Compound, Space group, System, Method, Strain energy per atom [meV per atom], Average in-plane stress (σxx + σyy)/2 (tensile > 0) [GPa]
InAl₃Ga₂N₆, Cm, ε_biax = -3% in the (001) plane, DFT (r2SCAN), 29.51, -14.39
scandium(III) sulfide, R3̄c, "biaxially strained by +1.6% in the (112̄0) plane, cell otherwise fixed", DFT-PBEsol, 6.197, 2.923